First-principles data

At the DFT (r2SCAN) level, tetragonal KLi6AsSe2 in P4/nmm shows a formation energy of -1.16 eV/atom.
According to DFT (r2SCAN), monoclinic Rb3TlH6 in P21/c has a formation energy of 0.02 eV/atom.
According to DFT (PBE), NiTi2S4 in C2/m has a volume per atom of 16.1 Å^3/atom.
According to DFT (r2SCAN), hexagonal LiYSi in P63/mmc has a calculated density of 3.47 g/cc, an energy relative to competing phases of 16 meV atom⁻¹, a cohesive energy of 4.11 eV/atom and a DOS at EF of 0.16 per eV per atom.
According to DFT (r2SCAN), the (101) face of tetragonal Nb2Si in I4/mcm has an E_surf of 2.50 J m-2.
At the DFT (PBE) level, CeW2B6 in Immm shows a net magnetization of 0.00 μB per atom.
At the r2SCAN+U level, CsCoCrCl6 in F-43m shows a net magnetization of 0.67 μB per atom.
At the DFT (r2SCAN) level, monoclinic U4C3As2 in C2/m shows a largest atom-resolved magnetic moment of 1.96 μB, a μ0M of 0.00 T, an abs(P(EF)) of 0.0 % and a lowest energy among non-FM spin configurations, referenced to FM of -18 meV per magnetic atom.
At the DFT (r2SCAN) level, hexagonal NaNb3Se6 in P-62m shows a volume per atom of 24.7 Å^3/atom.
According to DFT (PBE), DyCrO4 zircon (remark: 4f moments left out) has a net magnetization of 0.17 μB per atom.
According to r2SCAN+rVV10, monoclinic Rb2AgFeCl6 in C2/m has a net magnetization of 0.00 μB per atom.
According to r2SCAN linear response, tetragonal CaFe2S4 in P4/nbm has a magnon bandwidth from linear-response theory of 219 meV, a Curie-Weiss temperature from linear response of -1988 K and a linear-response magnon speed of 103.5 km/s.
At the DFT (r2SCAN) level, tetragonal DyRhSi in I41md shows a calculated density of 8.31 g/cc and a DOS at EF of 0.464 per eV per atom.
According to DFT (r2SCAN), RbCr3O8 in C2/m has a largest atom-resolved magnetic moment of 2.22 μB, a μ0M of 0.00 T and a lowest energy among non-FM spin configurations, referenced to FM of -13 meV per magnetic atom.
At the DFT (r2SCAN) level, orthorhombic TiOF in Pmmn shows an energy relative to competing phases of 70 meV atom⁻¹.
At the DFT (r2SCAN) level, rhombohedral CsAgF6 in R-3 (no spin) shows a calculated Eg of 2.16 eV.
According to DFT (r2SCAN), tetragonal Cu2BeRe4O16 in I4122 has a formation energy of -1.61 eV/atom.
According to DFT (r2SCAN), trigonal Rb2Hg7 in P-3m1 has a calculated density of 9.26 g/cc, an energy relative to competing phases of -5 meV atom⁻¹, a cohesive energy of 0.77 eV/atom and a DOS at EF of 0.32 per eV per atom.
According to DFT (r2SCAN), tetragonal LaCu2BS4 in I-42m has a calculated density of 4.83 g/cc, an energy relative to competing phases of 14 meV atom⁻¹ and a cohesive energy of 4.78 eV/atom.
According to DFT (r2SCAN), tetragonal Mn2NiZnC in P4/mmm has a net magnetization of 0.00 μB per atom.
At the r2SCAN+D4 level, monoclinic SbAsO4 in C2/c shows a calculated smallest direct gap of 2.81 eV.
According to DFT (r2SCAN), orthorhombic KLiCd2Bi2 in Amm2 has a calculated density of 6.16 g/cc, an energy relative to competing phases of 53 meV atom⁻¹, a cohesive energy of 1.86 eV/atom and a DOS at EF of 0.038 per eV per atom.
At the r2SCAN+U level, monoclinic Ag3Fe4O8 in C2/m shows a formation energy of -1.15 eV/atom.
At the r2SCAN+rVV10 level, monoclinic FeOCl·2H2O in P2/c shows a calculated density of 2.58 g/cc and a cohesive energy of 3.85 eV/atom.